| Compound | Symmetry | Case | Functional | Remark | Result | experiment |
|---|---|---|---|---|---|---|
| Pb<sub>3</sub>Te<sub>2</sub>Br<sub>2</sub> | C2/m, monoclinic | -0.75% biaxial strain in the (001) plane | HSE06 hybrid DFT | - | strong-absorption edge at α = 10 × 10⁴ cm⁻¹ 2.208 eV; R(589 nm) 37.30 %; refractive index at a wavelength of 589 nm 4.122; extinction coefficient at 589 nm 0.255; refractive index at a wavelength of 193 nm 0.872; extinction coefficient at 193 nm 1.355 | - |
| CdPbHg6Se8 | Pm | - | GAM | - | strong-absorption edge at α = 10 × 10⁴ cm⁻¹ 1.565 eV; R(589 nm) 30.02 %; refractive index at a wavelength of 589 nm 3.147; extinction coefficient at 589 nm 0.890; refractive index at a wavelength of 193 nm 1.783; extinction coefficient at 193 nm 1.772 | - |
| AgH<sub>4</sub>WNSe<sub>4</sub> | I-4, tetragonal | - | DD-RSH-CAM | - | strong-absorption edge at α = 10 × 10⁴ cm⁻¹ 2.572 eV; R(589 nm) 24.38 %; refractive index at a wavelength of 589 nm 2.950; extinction coefficient at 589 nm 0.000; refractive index at a wavelength of 193 nm 1.905; extinction coefficient at 193 nm 1.400 | - |
| K2CuAgHf2S6 | Amm2 | - | r2SCAN meta-GGA | - | strong-absorption edge at α = 10 × 10⁴ cm⁻¹ 2.558 eV; R(589 nm) 25.69 %; refractive index at a wavelength of 589 nm 3.050; extinction coefficient at 589 nm 0.128; refractive index at a wavelength of 193 nm 2.347; extinction coefficient at 193 nm 1.483 | - |
| CuSO4 | C2/c | - | r2SCAN meta-GGA | - | strong-absorption edge at α = 10 × 10⁴ cm⁻¹ 2.326 eV; R(589 nm) 13.43 %; refractive index at a wavelength of 589 nm 2.139; extinction coefficient at 589 nm 0.173; refractive index at a wavelength of 193 nm 1.660; extinction coefficient at 193 nm 0.098 | CuSO4 (Pnma): refractive index 1.733 (at 589 nm, 298 K) |
| Ca<sub>5</sub>Bi<sub>2</sub>O<sub>2</sub> | P4/mmm, tetragonal | - | MS2 | - | strong-absorption edge at α = 10 × 10⁴ cm⁻¹ 1.554 eV; R(589 nm) 32.34 %; refractive index at a wavelength of 589 nm 3.329; extinction coefficient at 589 nm 0.970; refractive index at a wavelength of 193 nm 1.214; extinction coefficient at 193 nm 1.679 | - |
| SeO<sub>2</sub> | Pmc2<sub>1</sub>, orthorhombic | +2% biaxial strain in the (010) plane, other dimensions held | rev-vdW-DF2 | doubtful: it relaxed to a cell whose proportions differ from the given one's by over 8% | strong-absorption edge at α = 10 × 10⁴ cm⁻¹ 3.730 eV; R(589 nm) 16.22 %; refractive index at a wavelength of 589 nm 2.349; extinction coefficient at 589 nm 0.000; refractive index at a wavelength of 193 nm 1.714; extinction coefficient at 193 nm 1.518 | unstrained SeO2 (P42/mbc): refractive index 1.76 (at 589 nm) |
| CuAsN<sub>2</sub> | Fdd2, orthorhombic | I-42d order | Hartree-Fock | - | strong-absorption edge at α = 10 × 10⁴ cm⁻¹ 10.13 eV; R(589 nm) 10.55 %; refractive index at a wavelength of 589 nm 1.962; extinction coefficient at 589 nm 0.000; refractive index at a wavelength of 193 nm 2.093; extinction coefficient at 193 nm 0.000 | - |
| MgCdAgInS<sub>4</sub> | Cm, monoclinic | +5.4% shear strain between [001] and [010] | TPSS | - | strong-absorption edge at α = 10 × 10⁴ cm⁻¹ 2.934 eV; R(589 nm) 19.69 %; refractive index at a wavelength of 589 nm 2.571; extinction coefficient at 589 nm 0.232; refractive index at a wavelength of 193 nm 2.293; extinction coefficient at 193 nm 1.374 | - |
| Ga<sub>4</sub>AlP<sub>5</sub> | I-4m2, tetragonal | at 6 GPa | mBJ | - | strong-absorption edge at α = 10 × 10⁴ cm⁻¹ 3.823 eV; R(589 nm) 24.84 %; refractive index at a wavelength of 589 nm 2.987; extinction coefficient at 589 nm 0.000; extinction coefficient at 193 nm 3.001 | - |
| BaSr3O8 | Pmm2 | - | TASK | - | strong-absorption edge at α = 10 × 10⁴ cm⁻¹ 7.350 eV; R(589 nm) 5.278 %; refractive index at a wavelength of 589 nm 1.597; extinction coefficient at 589 nm 0.000; refractive index at a wavelength of 193 nm 1.740; extinction coefficient at 193 nm 0.007 | - |
| 4H-SnS<sub>2</sub> | - | -1% uniaxial strain along [11-20] | DFT-LDA | - | strong-absorption edge at α = 10 × 10⁴ cm⁻¹ 2.462 eV; R(589 nm) 30.02 %; refractive index at a wavelength of 589 nm 3.396; extinction coefficient at 589 nm 0.294; refractive index at a wavelength of 193 nm 2.345; extinction coefficient at 193 nm 2.576 | unstrained SnS2 (P-3m1): refractive index 2.85 (at 589 nm, middle principal value) |
| SiAsS<sub>3</sub> | C2/m, monoclinic | - | r2SCAN+rVV10 | - | strong-absorption edge at α = 10 × 10⁴ cm⁻¹ 2.391 eV; R(589 nm) 32.68 %; refractive index at a wavelength of 589 nm 3.669; extinction coefficient at 589 nm 0.049; extinction coefficient at 193 nm 1.875 | - |
| Fr2NiH4 | I4/mmm | at 3 GPa | DD-RSH-CAM | - | strong-absorption edge at α = 10 × 10⁴ cm⁻¹ 4.789 eV; R(589 nm) 7.423 %; refractive index at a wavelength of 589 nm 1.749; extinction coefficient at 589 nm 0.000; refractive index at a wavelength of 193 nm 1.825; extinction coefficient at 193 nm 0.286 | - |
| MgMoN2 | P63/mmc | +1.5% shear strain between [11-20] and [0001] | HSE06 hybrid DFT | - | strong-absorption edge at α = 10 × 10⁴ cm⁻¹ 2.643 eV; R(589 nm) 30.53 %; refractive index at a wavelength of 589 nm 3.470; extinction coefficient at 589 nm 0.001; refractive index at a wavelength of 193 nm 3.180; extinction coefficient at 193 nm 1.580 | - |
| Bi<sub>6</sub>O<sub>8</sub>S | R-3, rhombohedral | - | evGW0@r2SCAN | - | strong-absorption edge at α = 10 × 10⁴ cm⁻¹ 3.522 eV; R(589 nm) 19.90 %; refractive index at a wavelength of 589 nm 2.611; extinction coefficient at 589 nm 0.000; refractive index at a wavelength of 193 nm 2.114; extinction coefficient at 193 nm 1.666 | - |
| Pb<sub>5</sub>Ge<sub>3</sub>O<sub>8</sub> | I4mm, tetragonal | - | r2SCAN meta-GGA | - | strong-absorption edge at α = 10 × 10⁴ cm⁻¹ 2.851 eV; R(589 nm) 24.50 %; refractive index at a wavelength of 589 nm 2.954; extinction coefficient at 589 nm 0.127; refractive index at a wavelength of 193 nm 1.696; extinction coefficient at 193 nm 1.484 | - |
| SrCuSeF | P4/nmm, tetragonal | -0.75% biaxial strain in the (001) plane | HSE06 hybrid DFT | - | strong-absorption edge at α = 10 × 10⁴ cm⁻¹ 3.535 eV; R(589 nm) 17.19 %; refractive index at a wavelength of 589 nm 2.416; extinction coefficient at 589 nm 0.000; refractive index at a wavelength of 193 nm 2.068; extinction coefficient at 193 nm 1.253 | - |
| NiAs-type BaO | P6<sub>3</sub>/mmc, hexagonal | - | HSE06 hybrid DFT | - | strong-absorption edge at α = 10 × 10⁴ cm⁻¹ 5.133 eV; R(589 nm) 10.84 %; refractive index at a wavelength of 589 nm 1.982; extinction coefficient at 589 nm 0.000; refractive index at a wavelength of 193 nm 2.330 | BaO (cubic, Fm-3m): refractive index 1.9841 (single crystal, at 589 nm, 298 K) |
| SbGaO2Se | P4mm | +1.5% biaxial strain in the (001) plane, other dimensions held | DFT (PBEsol) | - | strong-absorption edge at α = 10 × 10⁴ cm⁻¹ 2.166 eV; R(589 nm) 34.60 %; refractive index at a wavelength of 589 nm 3.809; extinction coefficient at 589 nm 0.411; refractive index at a wavelength of 193 nm 1.462; extinction coefficient at 193 nm 1.974 | - |
| PbZrF<sub>6</sub> | Cmme, orthorhombic | - | HSE06 hybrid DFT | - | strong-absorption edge at α = 10 × 10⁴ cm⁻¹ 7.040 eV; R(589 nm) 6.328 %; refractive index at a wavelength of 589 nm 1.672; extinction coefficient at 589 nm 0.000; refractive index at a wavelength of 193 nm 1.995; extinction coefficient at 193 nm 0.000 | - |
| wolframite NiWO<sub>4</sub> | - | -1% biaxial strain in the (010) plane | r2SCAN meta-GGA | - | strong-absorption edge at α = 10 × 10⁴ cm⁻¹ 2.986 eV; R(589 nm) 23.06 %; refractive index at a wavelength of 589 nm 2.846; extinction coefficient at 589 nm 0.076; refractive index at a wavelength of 193 nm 1.765; extinction coefficient at 193 nm 1.247 | - |
| BaPbAl<sub>4</sub>Se<sub>4</sub>Te<sub>4</sub> | C222, orthorhombic | on the lattice of BaCaAl4Se4Te4 | DFT (PBEsol) | - | strong-absorption edge at α = 10 × 10⁴ cm⁻¹ 2.444 eV; R(589 nm) 33.03 %; refractive index at a wavelength of 589 nm 3.701; extinction coefficient at 589 nm 0.056; refractive index at a wavelength of 193 nm 1.488; extinction coefficient at 193 nm 2.170 | - |
| Cd<sub>5</sub>Mg<sub>3</sub>S<sub>7</sub>Te | Cm, monoclinic | - | DFT (PBEsol) | - | strong-absorption edge at α = 10 × 10⁴ cm⁻¹ 3.065 eV; R(589 nm) 20.95 %; refractive index at a wavelength of 589 nm 2.678; extinction coefficient at 589 nm 0.147; refractive index at a wavelength of 193 nm 2.207; extinction coefficient at 193 nm 1.782 | - |